Simulation summary

Within GGA-PBEsol, Ba2CaB2Se3S3 [P1] is found to have a ΔH_mix relative to Ba2CaB2S6 (C2/m) and Ba2CaB2Se6 (C2/m) of 3.519 meV per atom.